Computed values

[r2SCAN] SrPdSi2 in Cmcm: average Bader charge of Sr = 1.37 e, average Bader charge of Pd = -1.09 e, average Bader charge of Si = -0.14 e